{"formula": "orthorhombic sodium ferrite", "sg": "Pmc21", "xc": "r2SCAN linear response", "magnon bandwidth by linear response [meV]": 157, "Curie-Weiss temperature by linear response [K]": -1364, "magnon speed by linear response [km/s]": 50.5}